r2SCAN predicts that LuMnRh2 (Pmmm) has a density of states within about 0.4 eV of the Fermi level of 0.431 states/eV per atom and a largest spin moment on one atom of 4.060 μB.
HSE12s gives Mo6NbTa5 (Immm) (at p = 6 GPa) a density of states within about 0.4 eV of the Fermi level of 0.637 states/eV per atom.
r2SCAN predicts that CuRh2Se4 (Fd-3m) ((100)-plane biaxial strain: -1.5%) has a density of states within about 0.4 eV of the Fermi level of 0.438 states/eV per atom, an energy relative to the unstrained cell of 3.364 meV/atom and a mean in-plane stress, positive in tension of -1.857 GPa.
PBEsol predicts that CuKTe3U (Cmcm) has a density of states within about 0.4 eV of the Fermi level of 1.047 states/eV per atom, a spin polarisation near the Fermi level of 99.00 %, a largest spin moment on one atom of 2.113 μB, a shear modulus (Hill average) of 9.60 GPa, a Young's modulus (Hill average) of 25.33 GPa and a Poisson's ratio (Hill average) of 0.319.
HSE06 gives MnFeCo6 (I4/mmm) a density of states within about 0.4 eV of the Fermi level of 0.389 states/eV per atom, a spin polarisation near the Fermi level of -47.57 % and a largest spin moment on one atom of 3.724 μB.
WC gives Co6Si4Ti (P-6m2) (at p = 8 GPa) a density of states within about 0.4 eV of the Fermi level of 0.708 states/eV per atom.
r2SCAN predicts that Cs2LiRuC6N6 (Fm-3m) has a density of states within about 0.4 eV of the Fermi level of 0.262 states/eV per atom, a spin polarisation near the Fermi level of -86.16 % and a largest spin moment on one atom of 0.709 μB.
PBEsol predicts that Al2La3O9Ti (P-3m1) ((11-20)-plane biaxial strain: -3%) has a density of states within about 0.4 eV of the Fermi level of 0.262 states/eV per atom, a spin polarisation near the Fermi level of 37.70 %, a largest spin moment on one atom of 0.471 μB, an energy relative to the unstrained cell of 21.28 meV/atom and a mean in-plane stress, positive in tension of -11.20 GPa.
PBEsol gives Al3As2B3Sb4 (P3m1) ((0001)-plane biaxial strain: -2.4%, cell clamped out of plane) a density of states within about 0.4 eV of the Fermi level of 0.168 states/eV per atom, an energy relative to the unstrained cell of 10.27 meV/atom and a mean in-plane stress, positive in tension of -3.534 GPa.
rev-vdW-DF2 gives NbSe6Te2Ti3 (P3m1) a density of states within about 0.4 eV of the Fermi level of 0.695 states/eV per atom.
PBEsol gives UWB4 (Cmmm) (+3% biaxial strain in the (001) plane, other dimensions held) a density of states within about 0.4 eV of the Fermi level of 0.913 states/eV per atom, a spin polarisation near the Fermi level of 24.56 %, an energy relative to the unstrained cell of 33.78 meV/atom and a mean in-plane stress, positive in tension of 16.63 GPa.
MS0 predicts that Bi2Se7Sr2 (Imma) has a density of states within about 0.4 eV of the Fermi level of 0.276 states/eV per atom.